{"compound": "Cr2O5", "space_group": "Pmmn", "method": "r2SCAN+U+rVV10", "number of 3d electrons per chromium atom in filled states": 3.9, "normalized first moment of the occupied Cr 3d projected density of states about the VBM [eV]": -4.06, "number of 2p electrons per oxygen atom in filled states": 4.6, "normalized first moment of the occupied O 2p projected density of states about the VBM [eV]": -3.55}